Mo$_{8}$P$_{5}$ (space group Pm, #6), neutral point defect V$_\text{Mo}$ (site 3 of 8), 26-atom simulation cell by DFT-LDA -> density of states within about 0.4 eV of the Fermi energy 0.625 states/eV per atom
cubic titanium disulphide (space group Fd$\bar{3}$m, #227), point defect Ba$_\text{Ti}$, 1-in-16 replacement by SCAN+rVV10 (remark: doubtful: it includes the strain energy of another functional's geometry) -> substitution energy E$_{sub}$ 2.61 eV
Ni$_{4}$Hf$_{3}$Si$_{4}$ (space group Immm, #71), point defect Y$_\text{Hf}$ (6-fold site), 1-in-9 replacement by r2SCAN+rVV10 -> density of states within about 0.4 eV of the Fermi energy 0.375 states/eV per atom
Zn$_{2}$HgS$_{2}$Se(11$\bar{2}$0) surface (space group R3m, #160), 3.9 Å thin film by HSE -> specific surface energy 0.17 J m-2
Cu$_{3}$MgBa$_{2}$As$_{4}$ (space group P$\bar{4}$m2, #115), neutral point defect V$_\text{Cu}$ (4-fold site), 30-site supercell, all Δμ = 0 relative to the elemental phases by GGA-PBEsol -> ΔE$_{f}$ 0.53 eV
MgRh2Si (space group Fm-3m), (110) surface, 10.5 Å film by r²SCAN -> vacuum work function 4.38 eV
AlNiPt$_{2}$Co$_{2}$, (110)-oriented film, ~8 Å thick by GGA-PBEsol -> magnetic moment per atom 0.62 μB/atom
Y2Ir4CuP3 (space group P-4m2) by r2SCAN+SOC -> density of states within about 0.4 eV of the Fermi energy 0.341 states/eV per atom
Mn$_{2}$TiS$_{6}$ (space group C2/m, #12), nanosheet, 2 monolayers by r2SCAN+rVV10 -> E$_{vac}$ − E$_{CBM}$ 5.69 eV
CaF2 (space group Fm-3m), Rh substituting for Ca, 1 in 8 by r2SCAN0 (remark: doubtful) -> calculated maximum gap around the Fermi energy 5.867 eV; vs measured: undoped CaF2 (Fm-3m): band gap = 12.6 eV
Pt$_{5}$FePd (space group Cm, #8) by SevenNet-0 (machine-learned potential) -> V/N 14.9 Å³/atom
Zn$_{3}$NbZr$_{4}$ (space group P4/mmm, #123), point defect Na$_\text{Zr}$ (next to 4 Nb, 4 Zn and 6 Zr), 25% Na doping by HSE -> density of states within about 0.4 eV of the Fermi energy 0.664 states/eV per atom
Zr$_{3}$GeN (space group Cmcm, #63), point defect Sc$_\text{Zr}$ (14-fold site), 1-in-18 replacement by AM05 (remark: doubtful: it includes the strain energy of another functional's geometry) -> substitution energy E$_{sub}$ 0.16 eV
MnPd3Pt2 (space group C2) by r2SCAN+rVV10 (remark: not the ground state) -> magnetic moment per atom 0.88 μB/atom
Ga$_{2}$NbTa$_{2}$ (space group P4/mbm, #127), point defect Ti$_\text{Ta}$, 1-in-12 replacement by r²SCAN -> a 6.879 angstrom, lattice parameter c 3.491 angstrom, mean dopant–neighbour distance over the 6 closest atoms 2.657 angstrom, relative change in volume per atom -0.102 %
PdY$_{2}$As$_{2}$ (space group P6$_{3}$mc, #186) by r2SCAN+D3(BJ) -> calculated band gap 0.00 eV
Al$_{2}$Cu$_{4}$HfCa (space group P$\bar{6}$m2, #187), point defect Ti$_\text{Hf}$, 1-in-4 replacement by AM05 (remark: doubtful: it includes the strain energy of another functional's geometry) -> substitution energy E$_{sub}$ 0.27 eV
CoIr$_{2}$Zr (space group C2/m, #12) by PBEsol+DMFT -> calculated band gap 0.00 eV
CdBeGe$_{2}$As$_{4}$ (space group I$\bar{4}$, #82), neutral point defect Li$_\text{i}$, 32-site supercell, all Δμ = 0 relative to the elemental phases by DFT-LDA (remark: doubtful: it includes the strain energy of another functional's geometry) -> ΔE$_{f}$ -0.42 eV
rhombohedral Bi2Se3 (space group R-3m), Al substituting for Bi, 1 in 14 by HSE -> calculated maximum gap around the Fermi energy 1.116 eV, calculated energy separation between the highest filled and lowest empty states 1.116 eV; vs measured: undoped Bi2Se3 (R-3m): band gap = 0.3 eV (298 K)
Y2Cu6Al (space group P-3m1), (10-10) surface, 13.9 Å film by r2SCAN+SOC (remark: doubtful) -> density of states within about 0.2 eV of the Fermi energy 0.562 states/eV per atom
La2AuGe, (110) film, about 10 Å thick (on the ordered crystal's own axes), with Ce for the outermost La by GGA-PBEsol -> magnetic moment per atom 0.34 μB/atom
copper diselenide, (10$\bar{1}$0)-oriented film, ≈10 Å thick, Se → S substitution at the outermost Se sites by DFT-LDA -> vacuum work function 5.43 eV
ordered Mg$_{0.5}$Zn$_{0.5}$Se(010) surface (space group Pmc2$_{1}$, #26), 21.3 Å thin film by MS0 (remark: doubtful: it includes the strain energy of another functional's geometry) -> specific surface energy 0.48 J m-2